DFT results

FeW₂B₂ (space group P4/mbm) by GGA-PBEsol → DOS near EF (about ±0.2 eV) 0.501 states/eV per atom, spin polarization around the Fermi energy -43.47 %, highest spin magnetic moment among all atomic sites 1.512 μB
CuSr₂LiO₄ (space group P4/mmm) by r²SCAN → calculated lowest direct band-gap energy E_dir 1.074 eV